Task: estimate the DFT (r2SCAN) result for the Ga_{Zn} defect in ZnAg3Sr2 [Fmmm, #69] (substitution level 1/6).
Answer: cell parameter a 8.371 Å, length of lattice vector b 9.333 Å, lattice constant c 16.20 Å, average distance from the dopant site to its 3 nearest neighbors 2.620 Å and relative change in volume per atom 0.056 %

Task: estimate the DFT (r2SCAN) result for the Cr_{Nb} defect in Al2Nb3C [P4132, #213] (doped with 8.33% chromium).
Answer: cell parameter a 7.065 Å, average distance from the dopant site to its 2 nearest neighbors 2.107 Å and relative change in volume per atom -1.269 %

Task: estimate the MS-PBEl result for the NaCl-type lithium iodide(110) surface (8.4 Å thin film).
Answer: IP 6.1 eV
As measured, LiI (Fm-3m) has an ionisation energy of 7.3 eV (photoemission threshold).

Task: estimate the DFT-PBEsol result for NbLa2NaO6 [R3, #146].
Answer: cell parameter a 5.825 Å and lattice constant c 14.32 Å

Q: What does DFT (r2SCAN) give for Sc substituting for Eu (8-fold site) in Eu5Bi3 [P63/mcm] (1 in 20)?
A: The electronic DOS in a window of about ±0.4 eV centered on the Fermi energy is 2.647 states/eV per atom, the spin polarization ratio near the Fermi energy is 98.80 %, the net spin magnetization integrated over the cell is 138 μB and the maximum atom-resolved spin moment is 7.099 μB.

Q: What does MVS give for Ru substituting for Ta in BaTa2O6 [P-31m] (16.7% Ru)?
A: The computed largest spacing between adjacent energy levels near the Fermi level is 1.817 eV and the computed energy gap between occupied and unoccupied states is 1.817 eV.
In the lab, undoped BaTa2O6 (orthorhombic) shows a band gap of 4.1 eV.

Q: What does EAM (force field) give for AgCo2 [P-3m1, #164]?
A: The bulk modulus B is 150 GPa.

Q: What does DFT (r2SCAN) give for the NiMo2(101) surface [I4/mcm, #140] (3.7 Å thin film)?
A: The computed band-gap energy is 0.0 eV.